DFT results

| Crystal | Symmetry | Theory | Elastic shear modulus [GPa] | Elastic modulus [GPa] |
|---|---|---|---|---|
| AlSiTi6 | P-6m2 | DFT (r2SCAN) | 43 | 117 |
| HfScZr | Cmcm | DFT (r2SCAN) | 47 | 120 |